First-principles data

L12 TiPd₃ | PBEsol | electronic DOS in a window of about ±0.4 eV centered on the Fermi energy 0.867 states/eV per atom
ordered Ag₃Ta₀.₅Nb₀.₅S₄ (No. 115) | HSE06 | calculated electronic band gap 2.7 eV
ordered LaZr₀.₅Ti₀.₅Ge (No. 71) | r²SCAN | formation energy per atom -0.7 eV atom⁻¹
Ni2AgGa2 (P-3m1), on the lattice of Pt2AgGa2 | r2SCAN-L | calculated electronic band gap 0.0 eV